DFT results

Task: estimate the transition-state theory on optB88-vdW//r2SCAN+rVV10 result for the reaction MoCl5 → MoCl4* + Cl* on W(110) + (2×1)-O(3-fold hollow) at θ = 1/2 (at a gas pressure of 10 Pa, in a 1.13 nm² simulation cell) (remark: r2SCAN+rVV10 missed its lab check on sticking probabilities; an upper limit; no saddle was found).
Answer: log10 γ (γ = reaction probability per collision) at 250 °C 0.0

Q: What does transition-state theory on rev-vdW-DF2//r2SCAN+rVV10 give for the reaction Mn(EtCp)2 → C14H17Mn* + H* (by C-H scission, on the surface's metal atoms; Mn(EtCp)2 = bis(ethylcyclopentadienyl)manganese) on bare TiN(100) (1.16 nm² cell, gas at 10 Pa) (remark: this method missed its lab check on sticking probabilities; crowded by its periodic images; the gas's spin state is unsure; with estimated vibrations)?
A: The log10 γ (γ = reaction probability per collision) at 250 °C is 0.0.

Task: estimate the transition-state theory on r2SCAN+rVV10 result for the reaction Ta(NtBu)(NMe2)3 → C10H26N4Ta* + H* (by C-H scission; Ta(NtBu)(NMe2)3 = (tert-butylimido)tris(dimethylamido)tantalum) at a full inhibitor layer of butanethiol (bound by BuSH → C4H9S* + ½ H2; 5.9 per nm²), less one molecule per cell, on clean Mo(110) (at a gas pressure of 10 Pa, in a 1.54 nm² simulation cell) (remark: not checked against measurements; from a constrained structure, not a true saddle; with estimated vibrations).
Answer: log10 γ (γ = reaction probability per collision) at 250 °C -34.7